Q: What does DD-PBE0 on HSE06 geometries give for a titanium-for-gallium substitution next to hydrogen in an interstitial position in monoclinic gallium oxide (+1 charge state, spin-1/2, at the Ga site with 6 O neighbors at an average distance of 2.00 Å, near-C1 symmetry)?
A: The net unpaired spin on all gallium atoms combined is 0.02 electrons, the net unpaired spin on all hydrogen atoms combined is 0.00 electrons, the net unpaired spin on all oxygen atoms combined is 0.07 electrons and the net unpaired spin on all titanium atoms combined is 0.91 electrons.